First-principles data

formula	space group	system	theory	remark	result
β-Si3N4(0001) with 6.0 NH2/nm² and 6.0 NH/nm²	-	band of the wag of CH2 bonded to two C (one mode per cell) at the reacting site after the step N-H* + Si(nPr)Cl3 → N-Si(nPr)Cl2* + HCl, lateral cell size 1.5 nm²	r2SCAN+rVV10	such values missed their lab check in r2SCAN+rVV10; the product may have lower forms	ω_harm 1360 cm^-1
the gas-phase reaction ZnH2 + HF → ZnHF + H2	-	-	transition-state theory on ωB97M-V//PBE0-D3(BJ)	not checked against measurements; the barrier from the reactants' complex may be much higher	log10(k_obs/s⁻¹) under pseudo-first-order conditions, 100 Pa co-reactant, 200 °C 0.6; log10(k_obs/s⁻¹) under pseudo-first-order conditions, 100 Pa co-reactant, 300 °C 1.3; log10(k_obs/s⁻¹) under pseudo-first-order conditions, 100 Pa co-reactant, 400 °C 1.7
breaking of the Ga-N bond in a cluster model of GaN, GaCl2(H2O)-NH2, on reaction with HBr in the aqueous phase	-	3 additional explicit water molecules, 1 M preassociated etchant, incoming ligand binds to the metal first	ωB97M-V/SMD//B3LYP-D4	this method missed its lab check; the metal has fewer neighbors than in many solids, so may react far more easily than its film; the metal may hold too few waters; ωB97M-V's barriers on metals are below measured ones	gas-phase electronic energy component of the Gibbs free energy of activation at 25 °C 50.8 kJ mol⁻¹; implicit solvation term in ΔG‡ (25 °C) 4.2 kJ mol⁻¹; contribution of the zero-point energy change to the free energy of activation at 25 °C -6.9 kJ mol⁻¹; thermal enthalpy contribution to the Gibbs free energy of activation at 25 °C -2.0 kJ mol⁻¹; contribution of the entropy of activation to ΔG‡ at 25 °C (−TΔS‡) 4.7 kJ mol⁻¹
Si(111), with one H on each top Si atom	-	etch step (*Si)SiH2Cl + H(g) → *Si• + SiH3Cl(g) (H• breaking the last Si-Si back bond), 1.15 nm² cell	r2SCAN+rVV10	this method missed its lab check on barriers; no saddle was found; semilocal DFT tends to lower or remove radicals' barriers	E_a from the initial state of the path 0.00 eV; effective barrier including desorption, defined as the largest rise from any state to a later state 0.24 eV
amorphous oxide with a metal composition of In:Ga:Zn = 4:2:3	-	O atom (bonded to 3 In at 2.08 to 2.09 Å), pristine, quenched model 3	HSE06 on r2SCAN geometries	such values missed their lab check; a learned potential made the glass	¹⁷O QCC (C_Q) 4.57 MHz
YZnGa	#194	r2SCAN-relaxed structure	r2SCAN + Boltzmann transport with a constant relaxation time	this method missed its lab check on Hall coefficients for a constant mean free path; a component's sign depends on the scattering that is assumed	low-field ordinary Hall constant at 295 K for a field applied along the a direction (positive if hole-like) 2.44 ×10⁻¹⁰ m³/C; weak-field ordinary Hall constant at 295 K for a c-axis field (positive if hole-like) 3.87 ×10⁻¹⁰ m³/C; directionally averaged low-field Hall coefficient R_0 at T = 295 K 2.92 ×10⁻¹⁰ m³/C
NbBe3	#166	r2SCAN-relaxed structure	GGA-PBEsol	-	average Fermi velocity 3.95 ×10⁵ m/s
Ir(111), with a quarter layer of O in fcc hollows (2×2)	-	Si atom (in CH3Cl2Si; bonded to C and 2 Cl, and to O of the surface) of reacted SiMeCl3 (split into CH3Cl2Si (on Ir and O) and Cl (on Ir)), coverage 0.98 per nm²	RPBE ΔSCF on r2SCAN+rVV10 geometries	not checked against measurements; other products may be lower	core-level Si 2p3/2 binding-energy shift (relative to Si bonded to C and 3 Cl in gaseous SiMeCl3, after adding the adsorbate-free surface's work function) -2.12 eV
low-density amorphous structure of InGaZnO4 at 4.75 grams per cubic centimetre	-	O atom (of a hydroxyl; neighbours Ga at 1.87 Å (which has 4 O), Ga at 1.90 Å (4 O); H at 1.000 Å; 1.0 Å from the defect) at interstitial H (charge +1; as a hydroxyl; nearest metals Ga at 2.5 Å, Ga at 2.5 Å, Zn at 2.6 Å, In at 2.9 Å and In at 3.2 Å)	HSE06 on r2SCAN geometries	such values missed their lab check; a learned potential made the glass; the structure isn't a minimum in HSE06	¹⁷O QCC (C_Q) 7.54 MHz; quadrupolar asymmetry 0.43
the gas-phase reaction CHCCHCCHCHO → CHCCHCCH + HCO	-	-	a collision-limit estimate on r2SCAN-D4//PBE0-D3(BJ) with Lindemann falloff	not checked against measurements	log k upper limit (base 10, k in s⁻¹) at 300 °C and 100 Pa N2 -6.3
AlN (wurtzite), La content 33.3% of cation sites	-	Al32La16N48 SQS (one configuration), (0001) film strained biaxially by -2%, homogeneous +P to -P or reverse switching through the layered hexagonal structure	HSE06 on r2SCAN+rVV10 geometries	-	computed E_gap (at the transition state) 2.24 eV
zinc-blende InP	F-43m	C on In's site, charge +1, no free-carrier scattering, 1e20 defects/cm³	r2SCAN + T-matrix and Boltzmann transport	this method missed its lab check on dopants that give free carriers; the defect's scattering is probably a little low	mean phonon-defect scattering rate τ⁻¹ at 0.5 THz from the force-constant perturbation V_K alone 0.025 ns⁻¹; mean phonon-defect scattering rate τ⁻¹ at 1 THz from the force-constant perturbation V_K alone 0.87 ns⁻¹; mean phonon-defect scattering rate τ⁻¹ at 1.5 THz from the force-constant perturbation V_K alone 15 ns⁻¹; mean phonon-defect scattering rate τ⁻¹ at 2 THz from the force-constant perturbation V_K alone 51 ns⁻¹; mean phonon-defect scattering rate τ⁻¹ at 3 THz from the force-constant perturbation V_K alone 87 ns⁻¹
S vacancy near the interface of amorphous Al2O3 on monolayer MoS2	-	interface 2, 1.5 Å into the single-layer MoS2, bonded to 3 Mo	HSE06+D3(BJ)	one site in one model; shallow levels aren't counted; a nearby site is lower; a lower state of another sort isn't counted; a broken-symmetry spin state	thermodynamically stable charge state for a Fermi energy at the VBM of single-layer MoS2 1 e; q_stable (E_F = E_CBM of monolayer MoS2) -2 e
SiClOC(CH3)(CHC(CH3)(O))* → SiOC(CH3)(CHC(CH3)(O))* + Cl* on Si-terminated NiSi2(111)	-	-	harmonic transition-state theory on rev-vdW-DF2	this method missed its lab check on barriers	base-10 logarithm of the forward reaction rate constant in s⁻¹ at 200 °C 5.8; base-10 logarithm of the forward reaction rate constant in s⁻¹ at 300 °C 7.0; base-10 logarithm of the forward reaction rate constant in s⁻¹ at 400 °C 7.9; log10 of the reverse reaction rate per site in s⁻¹ at unit coverages and 300 °C 6.2
wurtzite AlN	P63mc	Hf on Al's site next to interstitial N, charge -2, Cs symmetry, local vibrational mode: the 2nd highest of 3, mostly of atoms other than the defect's N	HSE06 at r2SCAN's lattice	-	harmonic frequency calculated in the 72-atom host supercell with one k-point 1028 cm^-1
the gas-phase reaction ReCp(CO)2(py) → ReCp(CO)(py) + CO	-	py: pyridine	r2SCAN-D4//PBE0-D3(BJ)	not checked against measurements; a ground state's spin is unsure	reaction enthalpy for bond cleavage at 298 K 299.6 kJ mol⁻¹